1. uncovered (100) face of copper, In atom (in CH3In; bonded to C, and to 4 Cu of the surface) of reacted InMe3 (split into CH3In (on Cu) and 2 × CH3 (on Cu)), coverage 0.99 × 10¹⁴ cm⁻²: r2SCAN+rVV10 (remark: other products may be lower) internuclear distance of the indium-carbon bond 2.16 Å, minimum In–Cu bond distance to the substrate 2.52 Å, longest In–Cu bond length to the surface 2.83 Å, height above the topmost non-hydrogen atom of the adsorbate-free surface 2.0 Å